First-principles data

At the HISS level, orthorhombic Mg3NbIr4 in Cmmm shows a N(E) within ~0.4 eV of E_F of 0.226 states/eV per atom.

According to hybrid DFT (HSE06), rhombohedral LiIrSi2O6 in R3 has a calculated lowest direct bandgap of 4.711 eV and a hole effective mass m_h* harmonically averaged over directions of 2.777 m_e.

At the MS1 level, LaO2 in I41/amd shows a volume of 20.6 Å³ per atom.

According to MGGAC, cubic Co2FeSi in Fm-3m (-1.5% [111] uniaxial strain) has a net magnetization of 1.50 Bohr magnetons per atom. In the lab, unstrained Co2FeSi (L2_1 Heusler, Fm-3m) shows a saturation moment per atom of 1.5 μB.

At the hybrid DFT (HSE06) level, rhombohedral AuTaBr6 in R-3 (under 2 GPa pressure) shows a volume of 27.4 Å³ per atom.

According to EAM (force field), orthorhombic CoPdCu in Imm2 has a Voigt–Reuss–Hill shear modulus of 46.38 GPa, a Hill-averaged Young's modulus of 126.0 GPa, a ν (Hill average) of 0.358, a longitudinal wave speed c_L in a polycrystal of 4.595 km/s, a transverse sound velocity v_t of the polycrystalline aggregate of 2.160 km/s and a Debye temperature from elastic wave velocities of 309.9 K.

At the DFT-PBEsol level, HfMnRhFe in P-42m shows a N(E) within ~0.4 eV of E_F of 0.782 states/eV per atom, a DOS spin polarization near E_F of 45.86 % and a maximum atom-resolved spin moment of 3.265 Bohr magnetons.

According to DFT (r2SCAN), trigonal Ca3FeNb2O9 in P-3m1 (remark: doubtful) has a N(E) within ~0.4 eV of E_F of 0.148 states/eV per atom.

At the DFT (LDA) level, tetragonal BaPt2As in I-42d shows a N(E) within ~0.2 eV of E_F of 0.312 states/eV per atom.

According to hybrid DFT (HSE06), tetragonal GdAuOSe in P4/nmm has a calculated band gap of 1.21 eV.

According to DFT (LDA), tetragonal BaInTe2F in P4/mmm has a volume of 28.3 Å³ per atom.

At the DFT-PBEsol level, cubic TaRuPd4 in F-43m (remark: without LO-TO splitting) shows a highest-frequency Γ mode without LO–TO splitting of 390 1/cm.